We ran PBE0-D3(BJ) on the gas-phase reaction Li(OAc) → Li + OAc and found that its reactant Li-O distance to the leaving group is 1.838 Å, its sum of Wiberg-Mayer bond orders to the leaving ligand is 0.25, its net Bader charge on the leaving group in the reactant is -0.92 e and its electronic dissociation energy with fragments kept at their geometries in the reactant is 501 kJ mol⁻¹.
We ran PBE0-D3(BJ) on the gas-phase reaction Li(OEt) → Li + OEt and found that its reactant Li-O distance to the leaving group is 1.583 Å, its sum of Wiberg-Mayer bond orders to the leaving ligand is 0.26, its relaxed force constant of the cleaved bond, before cleavage is 260 N/m, its net Bader charge on the leaving group in the reactant is -0.91 e and its electronic dissociation energy with fragments kept at their geometries in the reactant is 360 kJ mol⁻¹.